Within B3PW91, tungsten oxytetrabromide [I4] (-1.5% biaxial strain parallel to (001)) is found to have a theoretical band gap of 2.09 eV.
CaMn3SiGe3O12 [R-3] was studied in PBE0 (remark: not the ground state), where its net magnetic moment equals 0.75 μB per atom.